Q: What does r²SCAN ΔSCF on r²SCAN+rVV10 geometries give for a surface Hf atom (bonded to 6 O, and to O of the adsorbate; 2.0 Å below the adsorbate-free surface's top heavy atom) beside reacted acetylacetone (enol) (split into C5H7O2 (on Hf) and H (on O)) on HfO2 (amorphous, bare surface) (coverage 0.84 × 10¹⁴ cm⁻²) (remark: its lab check passed, but had no case like this; one small patch, and a learned potential made the glass; other products may be lower; less sure for a transition metal in a compound)?
A: The Hf 4f7/2 binding energy shift relative to the substrate peak is 0.16 eV, the initial-state contribution to the Hf 4f7/2 core-level shift relative to the substrate peak is 0.15 eV and the final-state term of ΔEB(Hf 4f7/2) relative to the substrate peak is 0.01 eV.